Computed values

We ran DFT (LDA) on the (100) surface of alpha-PbO2-type GeO2 (space group Pbcn) (8.7 Å film) (remark: doubtful: it includes the strain energy of another functional's geometry) and found that its surface energy γ is 1.86 J m⁻².

When the (0 1 0) Fe<sub>5</sub>Co surface (space group Cmmm) (12.0 Å thick) is calculated with PET-OMat-S (machine-learned potential), the surface energy γ is 2.54 J m⁻².

When the (10-10) surface of ScHfSi (space group P63/mmc) (16.1 Å film) is calculated with PET-OMat-S (machine-learned potential), the surface energy γ is 1.51 J m⁻².

When the (001) surface of rock-salt LaP (space group Fm-3m) (9.1 Å film) is calculated with PET-OMat-S (machine-learned potential), the surface energy γ is 0.60 J m⁻².

We ran PET-OMat-S (machine-learned potential) on the (1 1 1) cobalt surface (space group Fm-3m) (22.1 Å thick) and found that its surface energy γ is 2.06 J m⁻². When Co (Fm-3m) is measured, the mean surface energy is 2.282 J/m² (high temperature, near melting point).

We ran DFT-PBE on the (100) surface of KLaTi2O6 (space group I-42m) (10.9 Å film) (remark: doubtful: it includes the strain energy of another functional's geometry) and found that its surface energy γ is 0.79 J m⁻².

We ran DFT-PBEsol on the (1 0 0) In<sub>3</sub>GaTe<sub>4</sub> surface (space group I-42m) (4.1 Å thick) and found that its surface energy γ is 0.26 J m⁻².

When the (0 1 0) GeSiO<sub>4</sub> surface (space group Cmmm) (9.2 Å thick) is calculated with DFT (LDA) (remark: doubtful: it includes the strain energy of another functional's geometry), the surface energy γ is 1.62 J m⁻².

When the (1 1 0) ScAlN<sub>2</sub> surface (space group P4/mmm) (4.3 Å thick) is calculated with DFT-r2SCAN (remark: doubtful: it includes the strain energy of another functional's geometry), the surface energy γ is 1.17 J m⁻².

When the (111) surface of fluorite-type CoSi2 (space group Fm-3m) (9.2 Å film) is calculated with SevenNet-0 (machine-learned potential), the surface energy γ is 0.90 J m⁻².

When the (0 1 0) Ba<sub>2</sub>GeSi surface (space group Amm2) (7.5 Å thick) is calculated with AM05 (remark: doubtful: it includes the strain energy of another functional's geometry), the surface energy γ is 0.96 J m⁻².

We ran DFT-PBEsol on the (1 0 0) ScVAlAs surface (space group Pmn2<sub>1</sub>) (3.7 Å thick) and found that its surface energy γ is 1.41 J m⁻².

We ran DFT (LDA) on the (11-20) SrAgCuSi surface (space group R3m) (6.3 Å thick) and found that its surface energy γ is 1.04 J m⁻².

We ran PET-MAD-S 1.6 (machine-learned potential) on the (11-20) Ca<sub>2</sub>F<sub>3</sub>Cl surface (space group R3m) (5.9 Å thick) and found that its surface energy γ is 0.65 J m⁻².

We ran PET-OMAD-S (machine-learned potential) on the (0 1 0) tantalum pentoxide surface (space group Cmmm) (6.5 Å thick) and found that its surface energy γ is 0.78 J m⁻².

We ran MACE-MPA-0 (machine-learned potential) on the (11-20) copper gallium sulfide surface (space group P3m1) (7.6 Å thick) and found that its surface energy γ is 0.27 J m⁻².